Fe6Ga [R-3m] by PBEsol → elastic tensor component C13 67.67 GPa, elastic tensor component C33 380.3 GPa, elastic tensor component C44 67.93 GPa, largest local magnetic moment (spin contribution) 2.283 Bohr magnetons, ν (Hill average) 0.283, v_L (polycrystal) 5.654 km s⁻¹
Ca4N2ClI [R-3m, No. 166] by PBEsol → elastic tensor component C13 26.94 GPa, elastic tensor component C33 104.2 GPa, elastic tensor component C44 31.95 GPa, ν (Hill average) 0.232, v_L (polycrystal) 5.570 km s⁻¹, speed of sound (shear waves, polycrystal) 3.291 km s⁻¹
AlIn2PAs2 [I-4m2, No. 119] by PBEsol → elastic tensor component C13 50.27 GPa, elastic tensor component C33 91.82 GPa, elastic tensor component C44 42.66 GPa, ν (Hill average) 0.285, calculated Vickers hardness (empirical relation) 4.889 GPa, v_L (polycrystal) 4.754 km s⁻¹
HfBaAs2 [R-3m, No. 166] by PBEsol → elastic tensor component C13 52.34 GPa, elastic tensor component C33 133.1 GPa, elastic tensor component C44 58.00 GPa, ν (Hill average) 0.260, v_L (polycrystal) 4.042 km s⁻¹, speed of sound (shear waves, polycrystal) 2.303 km s⁻¹